Computed values

monoclinic Mg2HgTe3 (Cc, No. 9) by HSE => theoretical least direct gap 2.07 eV
orthorhombic Cs2HfTe3 (Cmcm, No. 63), (311) surface by r2SCAN+rVV10 => surface energy 0.25 J/m2
orthorhombic Ru3GeSi2 (Pmma, No. 51) by r²SCAN => density 9.34 g/cm³, energy above competing phases 35 meV/atom, cohesive energy 5.85 eV/atom, states at Fermi level 0.14 per eV per atom
orthorhombic Cs2TiCl4 (Pnma, No. 62) by r2SCAN+U => theoretical band gap 2.14 eV
rhombohedral SrSnN2 (R-3m, No. 166) by HSE => theoretical least direct gap 2.22 eV, theoretical band gap with spin-orbit coupling 2.22 eV
TlCuS (Pnma) by r2SCAN+rVV10 => volume 22.5 Å³/atom
tetragonal Hf3Ge (I-4, No. 82) by GGA-PBEsol => mean energy of a set of vacancies 2.72 eV
cubic Sr4Bi6O19 (I23, No. 197) by HSE => formation energy -1.39 eV/atom
trigonal Sc2VC2 (P-3m1, No. 164) by r²SCAN => density 4.09 g/cm³, energy above competing phases 86 meV/atom, cohesive energy 6.15 eV/atom, states at Fermi level 0.51 per eV per atom
rhombohedral PbHf(BO3)2 (R-3, No. 148) by r²SCAN => density 6.80 g/cm³, energy above competing phases -4 meV/atom, cohesive energy 6.59 eV/atom
tetragonal Pd12AuSb3 (P4/mmm, No. 123), interstitial boron (B(i)) by r²SCAN => binding energy of one added B atom 0.46 eV, volume that one added B atom takes up 10.6 Å³, change of the cell's net moment with one B atom added 0.00 μB
hexagonal Y7Ga16Sb (P6/mmm, No. 191) by r²SCAN => magnetic moment 0.00 μB/atom
RaSnO3 (Pm-3m) by G₀W₀@r2SCAN (with r2SCAN's spin-orbit coupling added) => theoretical least direct gap by G0W0 with spin-orbit coupling 2.43 eV, theoretical excess of the least direct gap over the band gap by G0W0 with spin-orbit coupling 0.05 eV
orthorhombic Mg7Pt23Au4 (Cmmm, No. 65) by r²SCAN => density 17.22 g/cm³, energy above competing phases 9 meV/atom, cohesive energy 5.11 eV/atom, states at Fermi level 0.83 per eV per atom
cubic RhZnSb (F-43m, No. 216) by r2SCAN+rVV10 => magnetic moment 0.00 μB/atom
Th2Te3Se3 (Pm) by r²SCAN => theoretical band gap 0.67 eV